DFT results

Crystal  System  Functional  G₀W₀ conduction-band effective mass in the light-mass direction [m_0]  G0W0 electron effective mass along the heaviest direction [m_0]  Assured electron density-of-states effective mass (G0W0) [m_0]  G₀W₀ conduction-band complexity factor  Assured electron Fermi-surface complexity factor N_v*K* at the G₀W₀ level  Minimum directional hole effective mass (G₀W₀) [m_0]
Pt2Tl2O7 pyrochlore  start: r²SCAN, carriers: both  G0W0 from r²SCAN  0.48  0.48  0.46  0.9  0.9  1.45